We ran r2SCAN on an O atom (bonded to 2 In, 1 Ga and 1 Zn; 3.61 Å from the defect) at interstitial H (charge -1; as a hydroxyl; nearest metals Ga at 2.4 Å, Ga at 2.5 Å, Zn at 2.5 Å, Ga at 2.8 Å and In at 2.8 Å) in melt-quenched amorphous InGaZnO4 (quench rate 3 K/ps) (remark: not checked against measurements; a learned potential made the glass; the structure isn't a minimum in HSE06; metals trap two of the electrons, and in HSE06 such forms are almost never as stable as charge +1; includes a lasting rearrangement of the glass; without the cell's charged background, about 0.2 eV higher per unit of positive charge; with the core hole its sign may differ) and found that its initial-state O 1s binding-energy shift (relative to its element's mean in the defect-free film) is 0.28 eV and its initial-state O 1s binding-energy shift (relative to the same atom without the defect) is -0.10 eV.